DFT results

r2SCAN+rVV10 gives a short-circuited Ru(0001)/HfO2(111)/Ru(0001) capacitor with a polar Pca2_1 film (6 cation planes thick, hcp Ru strained to fit the film, abrupt single-domain model, polarization counted from cubic fluorite, with 1/2 O added and 1/2 H added for each outermost cation at its top interface, polarized away from the top interface) (remark: the same calculation in HSE06 missed its lab check) a φBn at the interface where P points from the electrode into the film of 2.56 eV, an electron barrier height for polarization directed toward the interface of 2.35 eV, an EF − EV at the interface that the polarisation points away from of 2.37 eV and a depth of the valence-band maximum below the electrode Fermi level (P toward the interface) of 2.58 eV.